Simulation summary

HSE06//r2SCAN+rVV10 gives the removal of one surface atom as H2O(g) on initially clean amorphous InGaZnO$_{4}$ after adsorption of 6.0 HCl/nm² (periodic surface cell, 1.16 nm² in area) (remark: not checked against measurements; a rebuilt layer, which a real surface needn't reach; an upper bound; one patch of a glass that a learned potential made) a lowest removal energy found among the sites, with any ligands supplied by the surface of 0.76 eV.
RPBE//rev-vdW-DF2 gives the reaction cyclo[CH2CHCHCHCH2CHCHCH]* → cyclo[CCHCH2CHCHCHCH2CH]* + H* on Rh(111) a reaction barrier measured from the adsorbed reactant of 0.61 eV.